DFT results

[r²SCAN+rVV10] K3NpSb3Se8 in #166, Np-237 Mossbauer data: δ(Np) relative to NpAl2 = -2 mm/s
[r²SCAN+rVV10] K3Sr2NpSe6 in #12, Np-237 Mossbauer data: δ(Np) relative to NpAl2 = -12 mm/s